[DFT (r2SCAN)] monoclinic TaHf2N3 in No. 8: average nearest-neighbor distance at the 6-coordinate Hf site = 2.274 Å